First-principles data

compound	system	theory	remark	result
TiF₄ adsorbed on the fluorinated α-Al₂O₃(0001) surface with a bridging F density of 15.3 nm⁻²	adsorbed as the whole molecule, 0.73 per square nanometre	HSE06-D3//r2SCAN+rVV10	not checked against measurements	adsorption energy, defined as E(adsorbate/surface) − E(surface) − E(free adsorbate) -0.33 eV
NH₂ on (2×1) Si₀.₅Ge₀.₅(100) with the dimer dangling bonds saturated by chlorine, one Cl per dimer atom	adsorbed as the whole molecule, 0.82 per square nanometre	r2SCAN+rVV10	not checked against measurements; distant slab atoms move, so it may depend on the cell's size; one random arrangement of the alloy; at best metastable, as a reacted form is lower in r2SCAN+rVV10; a bond of the surface opens	adsorption energy, defined as E(adsorbate/surface) − E(surface) − E(free adsorbate) -2.08 eV
HMe-amd adsorbed on Si-terminated NiSi2(111)	HMe-amd: N,N'-dimethylacetamidine	RPBE//rev-vdW-DF2	the same calculation in rev-vdW-DF2 missed its lab check	energy of adsorption (negative = exothermic) -0.43 eV; formation energy relative to CH₄(g), NH₃(g) and H₂(g) 4.89 eV
EtSH adsorbed on fluorinated bixbyite In2O3(111), with 3.4 bridging F per nm²	coverage 0.56 per nm², intact	ωB97M-V//r2SCAN+rVV10	not checked against measurements	adsorption energy, defined as E(adsorbate/surface) − E(surface) − E(free adsorbate) -1.11 eV